Calculated properties

Within r2SCAN+rVV10, the (20-1) facet of monoclinic V2Te3 in C2/m (Te-terminated, with Te and Te beneath) is found to have an energy per unit area to cleave the crystal of 20.5 meV/Å² and an azimuthally averaged tensile surface stress of 0.1 N/m.
The (20-1) surface of BiTeSe in C2/m (ending in Se over Te, from the bulk band edges) was studied in r2SCAN+rVV10, where its electron affinity χ equals 4.72 eV.
Within r2SCAN meta-GGA, the (110) surface of ErAl2 in Fd-3m (ending in ErAl over Al) is found to have a workfunction of 3.40 eV.
Within HSE06 hybrid DFT, Al on Si's site next to interstitial Co in diamond cubic Si in Fd-3m is found to have a magnetic moment (q = 0) of 2 μB.